{"formula": "a single Cl adatom on bare Si(100), with buckled dimers (p(2×2))", "xc": "r2SCAN+rVV10", "d_min(adatom–Si) at the lowest-energy adsorption site [Å]": 2.08, "perpendicular height over the clean surface's highest atom, in the most favorable site [Å]": 1.63, "Bader charge at the most stable site [e]": -0.78, "magnitude of the adatom's Hirshfeld magnetic moment (spin only) at the lowest-energy site [μ_B]": 0.00}
{"formula": "α-Al₂O₃", "case": "substitutional chromium impurity at the aluminum site, charge -1, spin 2, about C1 symmetry, nucleus: Al with 6 O at 1.85 to 1.99 Å, 3.47 Å from the atom with the most spin", "xc": "HSE06", "remark": "the isotropic part lacks core polarization", "²⁷Al Fermi contact coupling A_iso [MHz]": 2.73, "²⁷Al dipolar hyperfine coupling b (A∥ = a_iso + 2b) [MHz]": 0.57}